With DFT-PBEsol, we obtain for a sheet of SnGePBr an electron affinity of 4.4 eV.

With DFT (LDA), we obtain for beta-quartz GeO2 in P6_222 a mean electron effective mass of 0.39 electron masses.

Calculations on a sheet of MnBi2Te4 in R-3m (2 layers) with DFT-HSE06 yield a largest spin moment on one atom of 4.443 μB.

As measured, Ti (phase not stated) has a mean surface energy of 1.69 J/m² (at melting point). With rev-vdW-DF2, we obtain for fcc Ti(110) (film thickness 10.0 Å) (remark: doubtful: it includes the strain energy of another functional's geometry) a surface energy of 2.1 J/m².